Calculated properties

Within r2SCAN+U, SrMn(PO4)2 [P-3] is found to have an average second-order on-site IFC of Sr atoms of 58 N/m, an average second-order on-site IFC of Mn atoms of 505 N/m, an average second-order on-site IFC of P atoms of 965 N/m and an average second-order on-site IFC of O atoms of 346 N/m.
Gd$_3$(BO$_3$)$_2$F$_3$ [C2/c] was studied in r2SCAN, where its average second-order on-site IFC of Gd atoms equals 224 N/m, its average second-order on-site IFC of B atoms equals 608 N/m, its average second-order on-site IFC of O atoms equals 323 N/m and its average second-order on-site IFC of F atoms equals 83 N/m.
Within r2SCAN+rVV10, rock-salt SrTe [Fm-3m] is found to have an average second-order on-site IFC of Sr atoms of 63 N/m and an average second-order on-site IFC of Te atoms of 67 N/m.
Within r2SCAN, RbHo2Cu3S5 [Cmcm] is found to have an average second-order on-site IFC of Rb atoms of 37 N/m, an average second-order on-site IFC of Ho atoms of 142 N/m, an average second-order on-site IFC of Cu atoms of 49 N/m and an average second-order on-site IFC of S atoms of 122 N/m.
AgTiF$_5$ [C2/c] was studied in r2SCAN, where its average second-order on-site IFC of Ag atoms equals 57 N/m, its average second-order on-site IFC of Ti atoms equals 472 N/m and its average second-order on-site IFC of F atoms equals 125 N/m.
Ba$_2$YWO$_6$ [P4$_2$/m] was studied in r2SCAN+U, where its average second-order on-site IFC of Ba atoms equals 85 N/m, its average second-order on-site IFC of Y atoms equals 264 N/m, its average second-order on-site IFC of W atoms equals 526 N/m and its average second-order on-site IFC of O atoms equals 167 N/m.
MnPdGe [P-62m] was studied in r2SCAN, where its average second-order on-site IFC of Mn atoms equals 71 N/m, its average second-order on-site IFC of Pd atoms equals 115 N/m and its average second-order on-site IFC of Ge atoms equals 148 N/m.
erbium hydroxide [P6$_3$/m] was studied in r2SCAN, where its average second-order on-site IFC of Er atoms equals 244 N/m, its average second-order on-site IFC of O atoms equals 382 N/m and its average second-order on-site IFC of H atoms equals 286 N/m.
Within r2SCAN, RbGaPH [P3m1] is found to have an average second-order on-site IFC of Rb atoms of 36 N/m, an average second-order on-site IFC of Ga atoms of 168 N/m, an average second-order on-site IFC of P atoms of 146 N/m and an average second-order on-site IFC of H atoms of 75 N/m.
Nd$_3$UO$_6$Cl$_3$ [P6$_3$/m] was studied in r2SCAN, where its average second-order on-site IFC of Nd atoms equals 149 N/m, its average second-order on-site IFC of U atoms equals 571 N/m, its average second-order on-site IFC of O atoms equals 169 N/m and its average second-order on-site IFC of Cl atoms equals 65 N/m.
BaTb2O4 [Pnma] was studied in r2SCAN, where its average second-order on-site IFC of Ba atoms equals 118 N/m, its average second-order on-site IFC of Tb atoms equals 227 N/m and its average second-order on-site IFC of O atoms equals 133 N/m.
Ti$_8$ON$_7$ [Fm-3m] was studied in r2SCAN, where its average second-order on-site IFC of Ti atoms equals 218 N/m, its average second-order on-site IFC of O atoms equals 146 N/m and its average second-order on-site IFC of N atoms equals 248 N/m.